First-principles data

| compound | system | theory | result |
|---|---|---|---|
| the transition state of the gas-phase protolysis TiBr4 + CH3C(O)OH → Ti(CH3C(O)O)Br3 + HBr | singlet path | ωB97X-D3(BJ) | H-Br distance (forming bond) 1.45 Å; H-Br Mayer bond order (forming bond) 0.89 |
| the transition state of the gas-phase protolysis BBr2F + HF → BBrF2 + HBr | singlet path | ωB97X-D3(BJ) | H-Br distance (forming bond) 1.71 Å; H-Br Mayer bond order (forming bond) 0.49 |
| complex between the products ScH<sub>3</sub> and HBr of the gas-phase ScH<sub>2</sub>Br + H<sub>2</sub> protolysis | multiplicity = 1 | ωB97X-D3(BJ) | H-Br distance (bond that the reaction forms) 1.43 Å; H-Br Mayer bond order (bond that the reaction forms) 0.96 |
| prereaction complex for gas-phase formation of Ta(CH<sub>3</sub>O)<sub>2</sub>Br<sub>3</sub> and HBr from Ta(CH<sub>3</sub>O)Br<sub>4</sub> and CH<sub>3</sub>OH by protonolysis | multiplicity = 1 | ωB97X-D3(BJ) | H-Br distance (bond that the reaction forms) 2.55 Å; H-Br Mayer bond order (bond that the reaction forms) 0.03 |
| the transition state of the gas-phase protolysis NbBr5 + (CH3)2NNH2 → Nb(CH3N(CH3)NH)Br4 + HBr | singlet path | ωB97X-D3(BJ) | H-Br distance (forming bond) 1.60 Å; H-Br Mayer bond order (forming bond) 0.65 |